Task: estimate the DD-r²SCAN result for Ca at the La position in rhombohedral lanthanum aluminium oxide (R-3c) (total magnetic moment 2 μB for q = +1 and 1 μB for q = 0) (remark: such values missed their lab check).
Answer: vertical emission energy for radiative capture of an electron by the defect in charge state +1 4.49 eV and vertical absorption energy for exciting a valence band electron to the defect at charge +1 1.75 eV

Q: What does DFT (r2SCAN) give for niobium in place of an tungsten atom in amorphous Ta40W35Si25 (avg. over sites) (remark: a learned potential made the glass)?
A: The Bader charge of Nb is 0.57 e, the volume enclosed by the zero-flux surfaces around Nb is 14.9 Å3, the μ(Nb) is 0 μB and the first-neighbour distance of the Nb atom is 2.50 Å.

Q: What does LAK on r²SCAN geometries give for V-substituted SiGe (F-43m, 3.12% V occupancy on the Ge site, 7.3×10²⁰ cm⁻³) (ordered alloy, neutral dopants in a periodic supercell, undoped r2SCAN lattice parameters, without SOC) (remark: not checked against measurements)?
A: The Fermi level position below the valence band maximum is 0.184 eV and the E_CBM − E_F is 1.402 eV.

Task: estimate the DD-r²SCAN result for Y on Al's site next to interstitial O in alpha-Al2O3 (R-3c) (in its lowest form at each charge) (remark: the supercell may bias an open shell's anisotropy; not checked against measurements).
Answer: slope of defect formation energy vs. (001) biaxial tensile strain, charge state +2, Fermi level at VBM -631 meV/%, strain derivative of the defect formation energy for uniaxial stress along [100] (tensile strain positive), charge state +2, E_F at the VBM, minimum over defect orientations -291 meV/% and maximum strain derivative of the defect formation energy over orientations, uniaxial tension along [100], charge state +2, Fermi level at the VBM -170 meV/%

Task: estimate the HSE06 on r²SCAN geometries result for an In atom (neighbours O at 2.07, 2.09, 2.14, 2.15 and 2.24 Å; nearest metal Zn at 2.92 Å; 2.34 Å from the defect) at an O vacancy (charge +2; the missing O was bonded to 2 In and 1 Zn; nearest metals Zn at 2.3 Å, In at 2.3 Å, In at 2.5 Å, Zn at 3.0 Å and Zn at 3.1 Å) in amorphous In-Zn oxide (In:Zn = 5:1) (remark: such values missed their lab check, which had only other elements; a learned potential made the glass).
Answer: ¹¹⁵In nuclear quadrupole coupling constant (C_Q) 231 MHz and asymmetry parameter of the nuclear quadrupole interaction 0.86

Q: What does transition-state theory with Eckart tunneling on PBE0-D3(BJ)//ωB97X-D3(BJ) give for the gas-phase protolysis Ti(N(CH3)2)3Cp + CH3OH → Ti(N(CH3)2)3(CH3O) + CpH (remark: the same calculation in ωB97M-V missed its lab check on rates; part of the path wasn't followed, so the barrier may be higher)?
A: The log₁₀ of the second-order rate constant (cm³ molecule⁻¹ s⁻¹) in the infinite-pressure limit at 100 °C is -22.4, the log₁₀ of the second-order rate constant (cm³ molecule⁻¹ s⁻¹) in the infinite-pressure limit at 200 °C is -20.9, the log₁₀ of the second-order rate constant (cm³ molecule⁻¹ s⁻¹) in the infinite-pressure limit at 300 °C is -19.9 and the log₁₀ of the second-order rate constant (cm³ molecule⁻¹ s⁻¹) in the infinite-pressure limit at 400 °C is -19.1.

Task: estimate the LAK on r²SCAN geometries result for an O atom (bonded to 3 In and 1 Zn; 2.80 Å from the defect) at an O vacancy with one H 2.1 Å away (charge -1; as H on metal; the missing O was bonded to 3 In; the metals nearest to the vacant site are In at 1.8 Å, In at 2.1 Å, In at 2.5 Å, In at 3.7 Å and In at 3.7 Å) in amorphous 3:1:2 indium-gallium-zinc oxide (remark: such values missed their lab check; a learned potential made the glass; the structure isn't a minimum in HSE06; it may ionize in a larger cell; metals trap two of the electrons, and in HSE06 such forms are almost never as stable as charge +1).
Answer: ¹⁷O quadrupole coupling constant (C_Q) -1.82 MHz

Task: estimate the optB88-vdW result for C (P63/mmc) (graphitic structure, in shear on (10-10) along [-12-10], other stresses relaxed) (remark: past the first instability in r2SCAN+rVV10).
Answer: true shear stress at a shear strain of 21% 83.2 GPa, true shear stress at a shear strain of 22.8% 88.6 GPa, true shear stress at a shear strain of 24.5% 93.7 GPa, true shear stress at a shear strain of 28% 102.4 GPa, true shear stress at a shear strain of 31.5% 105.8 GPa and true shear stress at a shear strain of 35% 104.7 GPa

Q: What does DFT (r2SCAN) give for an O atom (bonded to 3 In and 1 Zn; 3.39 Å from the defect) at an O vacancy holding one H (charge -1; as H on metal; the missing O was bonded to 1 In, 1 Ga and 2 Zn; nearest metals Ga at 1.5 Å, Zn at 1.9 Å, In at 2.0 Å, Zn at 2.7 Å and Zn at 2.8 Å) in amorphous In-Ga-Zn oxide (In:Ga:Zn = 5:1:6) (remark: such values missed their lab check; a learned potential made the glass; it may ionize in a larger cell; metals trap two of the electrons, and in HSE06 such forms are almost never as stable as charge +1)?
A: The ¹⁷O quadrupole coupling constant (C_Q) is 2.52 MHz and the asymmetry parameter of the nuclear quadrupole interaction is 0.58.

Task: estimate the r²SCAN+rVV10//rev-vdW-DF2 result for the reaction Al(CH3CH(CH2)CH3)* → Al* + CH3CH(CH2)CH3* on Al-terminated D023-ZrAl3(110) (remark: this method puts whole depositions too far uphill).
Answer: energy of reaction with all species adsorbed separately 0.07 eV

Task: estimate the r²SCAN ΔSCF on r²SCAN+rVV10 geometries result for a surface Zr atom (bonded to 6 O; 1.8 Å below the adsorbate-free surface's top heavy atom) beside intact adsorbed Ta(NMe2)5 on surface-hydroxylated m-ZrO2(-111) (4.5 OH_br/nm²) (coverage = 0.75/nm2) (remark: its lab check passed, but had no case like this; its calibration, in a metal, may not carry over; at best metastable, as a reacted form is lower; a bond of the surface opens; less sure, as electrons probably drifted into a level that the hole pulls down; less sure for a transition metal in a compound).
Answer: BE(Zr 3d5/2) relative to E_vac of the surface prior to adsorption (single-line experimental calibration) 186.04 eV

Task: estimate the r²SCAN ΔSCF on r²SCAN+rVV10 geometries result for a surface O atom (bonded to 2 H and Zn; donating 3 H bonds to O; 0.5 Å above the adsorbate-free surface's top heavy atom) beside reacted H2O2 (split into HO2 (on Zn) and H (on O)) on hydroxylated (0001) surface of wurtzite ZnO with 5.6 bridging OH groups per nm² (coverage = 0.92/nm2) (remark: the slab has an unscreened polarization field; the slab's own field lowers the top's lines by roughly 0.2 eV against the substrate's; other products may be lower).
Answer: BE(O 1s) relative to E_vac of the surface prior to adsorption (single-line experimental calibration) 535.97 eV, ΔBE(O 1s) vs. the substrate peak 2.69 eV and O 1s BE shift from the substrate line (initial-state part only) 0.89 eV

Q: What does HSE06 ΔSCF on r²SCAN geometries give for C on B's site next to N on B's site in h-BN (P63/mmc) (at the measured lattice, charge -1, atom: N with 1 C at 1.28 Å and 1 B at 1.44 Å, 1.3 Å from the defect) (remark: such values missed their lab check)?
A: The E_B(N 1s) − E_B(N 1s, perfect crystal) is -2.22 eV.

Task: estimate the LAK on r²SCAN geometries result for niobium-doped c-SrTiO3 (Pm-3m) (Nb on 6.25% of Ti sites, 1.0×10²¹ Nb atoms per cm³) (without spin-orbit coupling, periodic arrangement of neutral dopant atoms, undoped bulk r2SCAN cell dimensions) (remark: not checked against measurements; forms that distort the whole host were lower).
Answer: height of the Fermi level above the conduction band bottom in the undoped crystal with the same free-electron density and a uniform neutralising background 0.149 eV

Task: estimate the DFT (r2SCAN) result for an O atom (bonded to 3 Ga; 2.78 Å from the defect) at an O vacancy holding one H (charge -1; as H on metal; the missing O was bonded to 3 Ga; nearest metals Ga at 1.5 Å, Ga at 1.5 Å, Ga at 1.8 Å, Ga at 3.3 Å and Ga at 3.5 Å) in amorphous gallium-zinc oxide (5:1 Ga:Zn) (remark: not checked against measurements; a learned potential made the glass; metals trap two of the electrons; without the cell's charged background, about 0.2 eV higher per unit of positive charge; with the core hole its sign may differ).
Answer: initial-state contribution to the O 1s binding energy shift from the average over O atoms in the defect-free film -0.20 eV and initial-state O 1s core-level binding energy shift relative to the same atom in the defect-free structure -0.18 eV

Q: What does PBEsol on HSE06 geometries give for As on Si's site next to S on O's site in α-quartz SiO2 (P3221) (charge 0, spin 1/2, about C1 symmetry, nucleus: O with 2 Si at 1.62 Å, 2.94 Å from the atom with the most spin)?
A: The ¹⁷O hyperfine coupling (A_xx + A_yy + A_zz)/3 is -6.17 MHz, the ¹⁷O anisotropic hfi parameter (A∥ − a)/2 is -1.77 MHz, the ¹⁷O quadrupole coupling constant is -5.34 MHz and the Voronoi spin population of the atom is 0.016 electrons.

Q: What does harmonic transition-state theory on optB88-vdW//rev-vdW-DF2 give for the reaction NiCp(NO)* → Ni(Cp)* + NO* on Si-terminated NiSi2(111) precovered with 5.2 CH3 per nm² (in-plane cell area 1.15 nm²) (remark: the same calculation in rev-vdW-DF2 missed its lab check on clean surfaces' barriers; may be too fast, as any rise to the separated fragments isn't counted)?
A: The log10(k_1/s⁻¹), forward step, T = 200 °C is 7.4, the log10(k_1/s⁻¹), forward step, T = 300 °C is 8.5, the log10(k_1/s⁻¹), forward step, T = 400 °C is 9.3 and the log10 of the unblocked reaction probability per gas-surface encounter at 300 °C (no blocking by the layer) is 0.0.

Task: estimate the r²SCAN molecular dynamics result for the recoil ejection of Si from the surface of (000-1) surface of 4H-SiC with every top-layer C capped by a single H (Si atom 1.70 Å below the topmost atom, with 4 Si-C bonds to the surface, 17.81 eV recoil along the outward surface normal, 0.98 nm² cell, 0 K, single trajectory).
Answer: Si height change z(54.55 fs) − z(0) 3.53 Å, Si height change z(78.99 fs) − z(0) 4.01 Å and Si height change z(111.68 fs) − z(0) 4.51 Å

Q: What does PBEsol ΔSCF on r²SCAN+rVV10 geometries give for a C atom (bonded to 3 H and C) of intact adsorbed EtOH on bare (10-10) β-Si3N4 (coverage = 0.76/nm2) (remark: its lab check passed, but had no case like this; a bond of the surface opens)?
A: The BE(C 1s) relative to E_vac of the surface prior to adsorption (single-line experimental calibration) is 291.26 eV.

Task: estimate the DFT (r2SCAN) result for an O atom (bonded to 1 Ga and 3 Zn; to 1 Ga and 2 Zn without the defect; 3.73 Å from the defect) at interstitial H (charge +1; as a hydroxyl; nearest metals Zn at 2.4 Å, Zn at 2.4 Å, Zn at 2.4 Å, Ga at 2.6 Å and Zn at 2.8 Å) in amorphous gallium-zinc oxide (1:2 Ga:Zn) (remark: not checked against measurements; a learned potential made the glass; includes a lasting rearrangement of the glass; without the cell's charged background, about 0.2 eV higher per unit of positive charge; with the core hole its sign may differ).
Answer: initial-state contribution to the O 1s binding energy shift from the average over O atoms in the defect-free film -0.04 eV and initial-state O 1s core-level binding energy shift relative to the same atom in the defect-free structure 0.92 eV

Task: estimate the DFT (r2SCAN) result for an O atom (bonded to 2 Ga and 1 Zn at 1.82 to 1.95 Å) in amorphous gallium-zinc oxide (1:1 Ga:Zn) (defect-free, melt-quenched sample 3) (remark: such values missed their lab check; a learned potential made the glass).
Answer: ¹⁷O quadrupole coupling constant (C_Q) 4.01 MHz and asymmetry parameter of the nuclear quadrupole interaction 0.55

Q: What does ωB97M-V//ωB97X-D3(BJ) give for the gas-phase ligand exchange SiH3I + AlH3 → SiH4 + AlH2I (remark: not checked against measurements)?
A: The enthalpy of activation at 298 K (singlet pathway, from separated reactants) is 8.3 kJ mol⁻¹.

Q: What does r²SCAN on HSE06 geometries give for P on O's site in bixbyite In2O3 (Ia-3) (charge +2, spin 1/2, about C1 symmetry, nucleus: O with 1 P at 1.61 Å and 2 In at 2.25 to 2.26 Å, 1.61 Å from the atom with the most spin) (remark: this charge is never the stable one)?
A: The ¹⁷O quadrupole coupling constant is 6.15 MHz and the Voronoi spin population of the atom is 0.106 electrons.

Task: estimate the r²SCAN ΔSCF on r²SCAN+rVV10 geometries result for an O atom (bonded to C and Hf, and to Mo of the surface; one of 3 alike) of intact adsorbed Hf(OEt)4 on bare Mo(110) (coverage 0.65 per nm²) (remark: not checked against measurements).
Answer: core-level O 1s binding-energy shift (relative to O bonded to C and Hf in gaseous Hf(OEt)4, a mean over 4 such atoms, after adding the adsorbate-free surface's work function) -0.56 eV, initial-state part of the O 1s shift (relative to O bonded to C and Hf in gaseous Hf(OEt)4, a mean over 4 such atoms, after adding the adsorbate-free surface's work function) 1.90 eV and final-state (screening) part of the O 1s shift (relative to O bonded to C and Hf in gaseous Hf(OEt)4, a mean over 4 such atoms, after adding the adsorbate-free surface's work function) -2.46 eV